- monoclinic HfO2 (P21/c, monoclinic), S atom occupying an O lattice site, charge +4, on the O site with 3 Hf at 2.04 to 2.14 Å, atom: S with 2 O at 1.63 to 1.68 Å and 4 Hf at 2.51 to 3.25 Å, part of the defect: r²SCAN ΔSCF (remark: such values missed their lab check, which had only other elements; metastable, as the same atoms form a lower defect) S 2p BE shift referenced to the sulfur-on-oxygen defect with charge 0 6.00 eV, initial-state component of the S 2p XPS chemical shift, referenced to sulfur substituting for oxygen in the 0 charge state 5.81 eV, final-state component of the S 2p CLS (vs. S_O with q = 0) 0.19 eV